Simulation summary

formula & symmetry & theory & result \\
\hline
Sr$_{5}$Pd$_{2}$Au$_{2}$ & Cmce, #64 & r²SCAN & electrons per atom (filled shells, Pd 4d) 9.7; band centre from the Fermi level (filled shells, Pd 4d) -2.65 eV; electrons per atom (filled shells, Au 5d) 9.9; band centre from the Fermi level (filled shells, Au 5d) -4.75 eV \\
Tl$_{2}$TeSe$_{2}$ & C2/c, #15 & r2SCAN+rVV10 & electrons per atom (filled shells, Tl 6s) 1.8; band centre from the valence band top (filled shells, Tl 6s) -4.83 eV; electrons per atom (filled shells, Tl 6p) 1.1; electrons per atom (filled shells, Te 5s) 1.8; band centre from the valence band top (filled shells, Te 5s) -10.46 eV; electrons per atom (filled shells, Te 5p) 4.0 \\
In$_{7}$Bi & Fm-3m, #225 & r²SCAN & electrons per atom (filled shells, Bi 6p) 3.0; band centre from the Fermi level (filled shells, Bi 6p) -2.89 eV \\
monoclinic KO6SbTi2 & C2/c, #15 & r²SCAN & electrons per atom (filled shells, Sb 5p) 1.5; band centre from the valence band top (filled shells, Sb 5p) -3.40 eV; electrons per atom (filled shells, O 2p) 4.9; band centre from the valence band top (filled shells, O 2p) -2.58 eV \\
HfTiRu$_{2}$ & Fm-3m, #225 & r²SCAN & electrons per atom (filled shells, Hf 5d) 2.9; band centre from the Fermi level (filled shells, Hf 5d) -3.22 eV; electrons per atom (filled shells, Ti 3d) 2.7; band centre from the Fermi level (filled shells, Ti 3d) -2.68 eV; electrons per atom (filled shells, Ru 4d) 7.4; band centre from the Fermi level (filled shells, Ru 4d) -3.01 eV \\
Y$_{3}$P$_{2}$Se & Immm, #71 & r²SCAN & electrons per atom (filled shells, Y 4d) 2.0; electrons per atom (filled shells, P 3p) 4.0; band centre from the Fermi level (filled shells, P 3p) -3.19 eV; electrons per atom (filled shells, Se 4p) 4.6; band centre from the Fermi level (filled shells, Se 4p) -4.75 eV \\
CoNbTe$_{2}$ & P3m1, #156 & r2SCAN+rVV10 & electrons per atom (filled shells, Co 3d) 8.0; band centre from the valence band top (filled shells, Co 3d) -1.90 eV; electrons per atom (filled shells, Nb 4d) 4.3; band centre from the valence band top (filled shells, Nb 4d) -2.71 eV; electrons per atom (filled shells, Te 5s) 1.8; band centre from the valence band top (filled shells, Te 5s) -11.59 eV \\
Ag$_{2}$Zn(CO$_{3}$)$_{2}$ & C2/m, #12 & r²SCAN & electrons per atom (filled shells, Ag 4d) 9.9; band centre from the valence band top (filled shells, Ag 4d) -1.64 eV; electrons per atom (filled shells, Zn 3d) 10; band centre from the valence band top (filled shells, Zn 3d) -5.00 eV; electrons per atom (filled shells, C 2p) 1.4; band centre from the valence band top (filled shells, C 2p) -7.00 eV \\
Ba$_{3}$MgRh$_{2}$O$_{9}$ & P6$_{3}$/mmc, #194 & r²SCAN & electrons per atom (filled shells, Ba 5p) 5.9; band centre from the Fermi level (filled shells, Ba 5p) -11.36 eV; electrons per atom (filled shells, Rh 4d) 6.7; band centre from the Fermi level (filled shells, Rh 4d) -4.44 eV; electrons per atom (filled shells, O 2p) 5.1; band centre from the Fermi level (filled shells, O 2p) -3.04 eV \\
BiCmBr6 & C2 & r2SCAN+rVV10 & electrons per atom (filled shells, Bi 6s) 2.0; band centre from the valence band top (filled shells, Bi 6s) -9.22 eV; electrons per atom (filled shells, Bi 6p) 2.0; electrons per atom (filled shells, Cm 6d) 1.7; electrons per atom (filled shells, Cm 5f) 7.1; band centre from the valence band top (filled shells, Cm 5f) -1.92 eV \\
La$_{4}$MgMn$_{3}$O$_{12}$ & P-1, #2 & r2SCAN+U & electrons per atom (filled shells, La 5d) 1.1; band centre from the Fermi level (filled shells, La 5d) -4.40 eV; electrons per atom (filled shells, La 4f) 0.2; band centre from the Fermi level (filled shells, La 4f) -3.48 eV; electrons per atom (filled shells, Mn 3d) 4.9; band centre from the Fermi level (filled shells, Mn 3d) -4.76 eV \\
Cu$_{3}$Nb(PO$_{4}$)$_{4}$ & Pm, #6 & r²SCAN & electrons per atom (filled shells, Cu 3d) 9.1; band centre from the Fermi level (filled shells, Cu 3d) -2.70 eV; electrons per atom (filled shells, Nb 4d) 2.5; band centre from the Fermi level (filled shells, Nb 4d) -5.96 eV; electrons per atom (filled shells, P 3p) 1.0; band centre from the Fermi level (filled shells, P 3p) -6.12 eV \\
BiIn2Se4I & Pnma & r2SCAN+rVV10 & electrons per atom (filled shells, Bi 6s) 1.9; band centre from the valence band top (filled shells, Bi 6s) -9.96 eV; electrons per atom (filled shells, Bi 6p) 2.3; electrons per atom (filled shells, In 5s) 1.0; band centre from the valence band top (filled shells, In 5s) -5.49 eV; electrons per atom (filled shells, In 5p) 1.6 \\
C$_{7}$H$_{15}$NO$_{5}$ & P2$_{1}$, #4 & r2SCAN+rVV10 & electrons per atom (filled shells, N 2p) 3.7; band centre from the valence band top (filled shells, N 2p) -7.04 eV \\
Ti$_{4}$V$_{4}$Mo$_{3}$ & C2/m, #12 & r²SCAN & electrons per atom (filled shells, Ti 3d) 2.9; band centre from the Fermi level (filled shells, Ti 3d) -1.51 eV; electrons per atom (filled shells, V 3d) 3.9; band centre from the Fermi level (filled shells, V 3d) -1.48 eV; electrons per atom (filled shells, Mo 4d) 5.5; band centre from the Fermi level (filled shells, Mo 4d) -2.10 eV \\
(C$_{2}$H$_{6}$OS)(CH$_{2}$Cl$_{2}$) & P-1, #2 & r2SCAN+rVV10 & electrons per atom (filled shells, C 2p) 3.2; band centre from the valence band top (filled shells, C 2p) -5.42 eV; electrons per atom (filled shells, H 1s) 0.6; band centre from the valence band top (filled shells, H 1s) -5.64 eV; electrons per atom (filled shells, O 2p) 4.9; band centre from the valence band top (filled shells, O 2p) -2.58 eV \\
La$_{12}$Sn$_{5}$S$_{28}$ & P1, #1 & r2SCAN+rVV10 & electrons per atom (filled shells, S 3p) 4.7; band centre from the valence band top (filled shells, S 3p) -1.88 eV \\
SrPdPtGa$_{5}$ & Imm2, #44 & r²SCAN & electrons per atom (filled shells, Ga 4p) 2.2; band centre from the Fermi level (filled shells, Ga 4p) -3.58 eV \\
orthorhombic GaPd2Pr & Pnma, #62 & r²SCAN & electrons per atom (filled shells, Ga 4p) 2.2; band centre from the Fermi level (filled shells, Ga 4p) -2.72 eV \\
Ca2Mg(BO3)2 & R-3m & r²SCAN & electrons per atom (filled shells, B 2p) 1.0; band centre from the valence band top (filled shells, B 2p) -4.84 eV; electrons per atom (filled shells, O 2p) 5.2; band centre from the valence band top (filled shells, O 2p) -3.06 eV \\
TlC$_{3}$H$_{2}$Se & P-1, #2 & r²SCAN & electrons per atom (filled shells, Se 4p) 4.3; band centre from the valence band top (filled shells, Se 4p) -2.25 eV \\
Ca$_{8}$AsP$_{3}$Br$_{4}$ & R-3m, #166 & r2SCAN+rVV10 & electrons per atom (filled shells, Br 4p) 5.7; band centre from the valence band top (filled shells, Br 4p) -4.55 eV \\
C$_{8}$H$_{12}$N$_{2}$O$_{5}$ & P-1, #2 & r2SCAN+rVV10 & electrons per atom (filled shells, C 2p) 2.5; band centre from the valence band top (filled shells, C 2p) -5.37 eV; electrons per atom (filled shells, H 1s) 0.7; band centre from the valence band top (filled shells, H 1s) -5.42 eV; electrons per atom (filled shells, O 2p) 4.5; band centre from the valence band top (filled shells, O 2p) -3.51 eV \\
Tl3AgI5 & P-62c & r2SCAN+rVV10 & electrons per atom (filled shells, Tl 6s) 2.0; band centre from the valence band top (filled shells, Tl 6s) -4.30 eV; electrons per atom (filled shells, Tl 6p) 1.0; electrons per atom (filled shells, Ag 4d) 9.9; band centre from the valence band top (filled shells, Ag 4d) -2.88 eV; electrons per atom (filled shells, I 5p) 5.2 \\